DFT results

At the PBEsol level, tetragonal RhCu4Ag4 in I4/mmm, #139 shows a density of states within about 0.4 eV of the Fermi energy of 0.459 states/eV per atom, a shear modulus (VRH average) of 45.41 GPa, an aggregate Young's modulus Y (VRH) of 123.9 GPa, a C11 of 243.6 GPa, a C12 of 82.24 GPa and a C13 of 129.8 GPa.
According to v2-sregTM, Ba3MgY3Se8 in R-3m has a density of states within about 0.4 eV of the Fermi energy of 0.219 states/eV per atom.
At the r2SCAN level, orthorhombic Au8Ag3Al2 in Cmmm, #65 shows a density of states within about 0.4 eV of the Fermi energy of 0.297 states/eV per atom.
According to HSE06, monoclinic Ga12Al4AsN13P2 in Pm, #6 (close pair) has a density of states within about 0.4 eV of the Fermi energy of 0.026 states/eV per atom.
At the AM05 level, W substituting for Re (11-fold site) in Re3P4 in P-1 (1 in 15) shows a density of states within about 0.4 eV of the Fermi energy of 0.412 states/eV per atom.
According to PBEsol, monoclinic KTlTe5 in Cm, #8 has a density of states within about 0.4 eV of the Fermi energy of 0.206 states/eV per atom.
According to r²SCAN+SOC, a neutral Sn vacancy in Sr2InSn in Fm-3m (32-atom cell) has a density of states within about 0.4 eV of the Fermi energy of 0.577 states/eV per atom.
At the HSE06 level, Mn substituting for Sc in Sc3PtGa2Al3 in P-62m (1 in 9) shows a density of states within about 0.4 eV of the Fermi energy of 0.193 states/eV per atom, a spin polarisation near the Fermi level of 7.92 %, a net μ_spin per cell of 4.715 μB and a largest single-site spin moment (m_max) of 4.474 μB.
According to HSE06, tetragonal CdMo23Ir8 in I-4m2, #119 has a density of states within about 0.4 eV of the Fermi energy of 0.740 states/eV per atom.
At the MS-PBEl level, a neutral vanadium-on-ruthenium antisite in cubic V6RuPd in Pm-3, #200 (32-atom cell) shows a density of states within about 0.4 eV of the Fermi energy of 0.932 states/eV per atom.
According to LDA, Nb substituting for V in V2NAs in P63/mmc (1 in 16) has a density of states within about 0.4 eV of the Fermi energy of 0.779 states/eV per atom.
According to PBEsol, monoclinic Cd8MgSnS2Te4Se4 in P2/m, #10 has a density of states within about 0.4 eV of the Fermi energy of 0.134 states/eV per atom.
According to HSE06, a neutral O vacancy (next to 1 Ag, 1 Ni and 2 Pt) in AgNiPtO4 in Imma (28-atom cell) has a density of states within about 0.4 eV of the Fermi energy of 0.079 states/eV per atom, a spin polarisation near the Fermi level of 35.88 %, a net μ_spin per cell of 4 μB and a largest single-site spin moment (m_max) of 1.215 μB.
According to rev-vdW-DF2, NbW3S7Se in P3m1 has a density of states within about 0.4 eV of the Fermi energy of 0.218 states/eV per atom.
At the r²SCAN+rVV10 level, a neutral palladium-on-nickel antisite in cubic MgScPdNi in F-43m, #216 (32-atom cell) shows a density of states within about 0.4 eV of the Fermi energy of 0.579 states/eV per atom.
According to LDA, a substitutional mercury impurity at the indium site in tetragonal Sr2Cu3InGe4 in P-4m2, #115 (1 in 4) has a density of states within about 0.4 eV of the Fermi energy of 0.331 states/eV per atom.
According to BEEF-vdW, Ba4Ru4As3P in I4mm has a density of states within about 0.4 eV of the Fermi energy of 0.644 states/eV per atom.
According to r2SCAN, a neutral Mo-on-Fe antisite in Hf2MoFe3 in R-3m (24-atom cell) (remark: not the ground state) has a density of states within about 0.4 eV of the Fermi energy of 0.684 states/eV per atom, a spin polarisation near the Fermi level of 18.67 %, a net μ_spin per cell of 19.66 μB and a largest single-site spin moment (m_max) of 2.404 μB.
According to HSE06, a substitutional manganese impurity at the zirconium site (next to 4 Mo and 9 Zr) in tetragonal Zr5Mo in P4/mmm, #123 (1 in 20) (remark: doubtful: the cells may differ in a second way, such as a distortion that only some of them made, so their differences needn't come from the stated change) has a density of states within about 0.4 eV of the Fermi energy of 0.903 states/eV per atom.
At the HISS level, hexagonal Nb5Si4 in P63/mcm, #193 shows a density of states within about 0.4 eV of the Fermi energy of 0.396 states/eV per atom.
According to r2SCAN, orthorhombic Ag2In3Bi in Fmm2, #42 has a density of states within about 0.4 eV of the Fermi energy of 0.399 states/eV per atom.
According to r²SCAN+rVV10, a neutral tin-on-gold antisite in cubic CuAuSn in F-43m, #216 (24-atom cell) has a density of states within about 0.4 eV of the Fermi energy of 0.350 states/eV per atom.
At the r2SCAN level, a neutral yttrium-on-gallium antisite in tetragonal YCu2Ga2 in I4/mmm, #139 (25-atom cell) shows a density of states within about 0.4 eV of the Fermi energy of 0.467 states/eV per atom.
According to r2SCAN, a substitutional zirconium impurity at the titanium site in tetragonal CrTi2Ge2 in P4/mbm, #127 (1 in 12) has a density of states within about 0.4 eV of the Fermi energy of 0.515 states/eV per atom.